Computed values

According to PBE, tetragonal germanium oxide has an enthalpy of formation of -1.58 eV per atom. Experiment gives it a formation enthalpy of -138.6 kcal/mol, or -2.003 eV/atom (tetragonal, 298 K). At the r2SCAN+rVV10 level, PbPdF4 [I4/mcm] shows an enthalpy of formation of -2.01 eV per atom.